Computed values

[HSE06] Al on Ga's site with added F near the interface of amorphous SiO2 on amorphous InGaZnO4 (model 2), 6.4 Å into the amorphous InGaZnO4 from interface 1 (remark: one site in one model; the passivant doesn't stay bonded at the defect; not checked against measurements): energy to release F to an interstitial site 7.0 Å into amorphous InGaZnO4, Fermi level at the CBM of amorphous InGaZnO4 = 0.03 eV